Calculated properties

Co5Ni3 (Cmmm), +2.25% uniaxial strain along [100]
functional: MEAM (force field)
strain energy per atom: 3.230 meV per atom
longitudinal stress in uniaxial tension (+) or compression (−): 4.195 GPa

In2GaS (Cmcm, #63), ε_biax = -1% in the (010) plane
functional: SCAN+rVV10
electronic DOS in a window of about ±0.2 eV centered on the Fermi energy: 0.346 states/eV per atom

Sb2Ga2Se3Te3 (P2/m, #10), [010]–[100] shear strain: +1.8%
functional: DFT (LDA)
electronic DOS in a window of about ±0.2 eV centered on the Fermi energy: 0.350 states/eV per atom

TaCoIrAl5 (Pmm2, #25)
functional: DFT (PBEsol)
remark: without LO-TO splitting
ω_max(Γ): 403 cm⁻¹